Computed values

(110) rocksalt cesium iodide surface, film 11.1 angstroms in thickness by PBE → average nearest-neighbor distance 3.803 angstrom, film thickness measured between the outermost atomic centers 8.219 angstrom, closest atom–atom distance 3.790 angstrom
Ga₂PtFe (No. 123) by PBEsol → V/N 13.1 Å³/atom
(110) zincblende mercury selenide surface (No. 216), film 8.7 angstroms in thickness by HSE06 → ionization potential (IP) 5.82 eV; vs experiment: HgSe (F-43m): ionisation energy = 5.8 eV (photoelectric threshold)
SnGe₃ (No. 186) by PBE → density of states N(E) averaged over approximately E_F ± 0.4 eV 0.099 states/eV per atom
(001) BiNaSe₂ surface (No. 227), film 6.0 angstroms in thickness by HSE06@PBE → computed direct gap E_g,dir 2.305 eV
CuAg₂Co (No. 12) by PW91 → density of states N(E) averaged over approximately E_F ± 0.2 eV 0.892 states/eV per atom, average Fermi velocity 2.901 10⁵ m/s, spin polarization around the Fermi energy -69.24 %, max. atomic spin moment m_s 1.698 μB
(010) AlGaInAs₃ surface (No. 44), film 6.2 angstroms in thickness by PBE → electron affinity (EA) 4.69 eV
Al₆MoTi (No. 12), Cd-for-Al substitution (Cd_Al) (next to 8 Al, 3 Mo and 1 Ti), 1/18 substitution by MS2 (remark: doubtful: it includes the strain energy of another functional's geometry) → substitution energy 0.90 eV
(112̄0) ferroelectric lithium tantalate surface (No. 161), film 7.7 angstroms in thickness by PBEsol → ionization potential (IP) 7.07 eV
LiCl (P63mc), (11-20) surface, 7.9 Å film by PBE → surface energy γ 0.20 J/m2
(110) L10 PtCo surface (No. 123), film 5.6 angstroms in thickness by PBE (remark: doubtful) → spin polarization around the Fermi energy -69.62 %
CoFe₃Ti₄ (No. 229) by PBE → density of states N(E) averaged over approximately E_F ± 0.4 eV 0.593 states/eV per atom, spin polarization around the Fermi energy 28.84 %, max. atomic spin moment m_s 0.761 μB, mixing energy relative to TiFe and TiCo in the Pm3̄m structure 3.732 meV/atom
chalcopyrite CuGaS2 (I-42d) by r2SCAN → E_form -0.72 eV per atom
HfZrCN (P3m1), neutral C vacancy, 36-atom cell by vdW-DF-cx → density of states N(E) averaged over approximately E_F ± 0.4 eV 0.294 states/eV per atom
(112̄0) Zn₂EuPAs surface (No. 156), film 6.1 angstroms in thickness by PBEsol → computed band gap 0.00 eV
(001) rocksalt scandium monosulfide surface, film 10.3 angstroms in thickness by SevenNet-0 (machine-learned potential) → surface energy γ 0.47 J/m2
(112̄0) Na₅Cl₄Br surface (No. 166), film 8.0 angstroms in thickness by PBEsol → surface energy γ 0.33 J/m2
TiPbO₂S (No. 99) by PBE → computed maximum gap around the Fermi energy 1.091 eV, computed HOMO-LUMO energy gap ΔE_HL 1.091 eV
Pb₂CaSrO₆ (No. 121) by SevenNet-l3i5 (machine-learned potential) → ω_max(Γ) of the simulation cell 576.5 1/cm
zinc aluminate (No. 141), Pb-for-Al substitution (Pb_Al), 1/8 substitution by PBE → lattice parameter a 5.918 angstrom, c 8.333 angstrom, avg. dopant–NN distance (6 neighbors) 2.273 angstrom, volumetric strain based on volume per atom 6.648 %
(100) AlIn₂As₃ surface (No. 44), film 8.4 angstroms in thickness by LDA (remark: doubtful: it includes the strain energy of another functional's geometry) → surface energy γ 0.70 J/m2
(100) MgLiAs surface (No. 129), film 7.9 angstroms in thickness by rev-vdW-DF2 → ionization potential (IP) 3.70 eV
Cd4SeS3 (P-43m) by r2SCAN → bulk modulus 59 GPa
(100) AlGaInSb₃ surface (No. 44), film 11.1 angstroms in thickness by HSE06 → electron affinity (EA) 3.86 eV
(010) GeSiC surface (No. 44), film 6.8 angstroms in thickness by PBEsol → average nearest-neighbor distance 2.003 angstrom, film thickness measured between the outermost atomic centers 5.386 angstrom, closest atom–atom distance 1.860 angstrom
CuCo (No. 166), Al-for-Co substitution (Al_Co), 6.25% Al-doped by PBE → density of states N(E) averaged over approximately E_F ± 0.4 eV 0.910 states/eV per atom, spin polarization around the Fermi energy -58.85 %, total spin moment per cell 22.05 μB, max. atomic spin moment m_s 1.536 μB
YScIn4Al2N8 (Fmm2) by r2SCAN (remark: doubtful: the cell and its end members may not have kept one structure) → mixing energy relative to ScIn₂AlN₄ and YIn₂AlN₄ in the Pmm2 structure 3.008 meV/atom
AlGaN₂ (No. 8), neutral vacant Ga site (Va_Ga) (site 1 of 3), 36 atoms per supercell by LDA → total spin moment per cell 3 μB, max. atomic spin moment m_s 0.676 μB
Mo₄Se₇Te (No. 156), neutral Te on the Mo site (Te_Mo) (site 4 of 4), 48 atoms per supercell by LDA → total spin moment per cell 0.089 μB, max. atomic spin moment m_s 0.027 μB
(100) MnCrB₈ surface (No. 12), film 8.1 angstroms in thickness by PBE → density of states N(E) averaged over approximately E_F ± 0.2 eV 0.267 states/eV per atom
beta-NaFeO2-type magnesium silicon nitride, neutral vacant N site (Va_N) (site 2 of 2), relative to the pure elements, supercell of 32 atoms by PET-OMat-S (machine-learned potential) → E_form 4.42 eV
rhombohedral aluminum fluoride, Ni-for-Al substitution (Ni_Al), 1/8 substitution by PBEsol → computed maximum gap around the Fermi energy 5.085 eV, computed HOMO-LUMO energy gap ΔE_HL 0.000 eV; vs experiment: undoped AlF3 (R-3c): band gap = 11.0 eV (approximate value)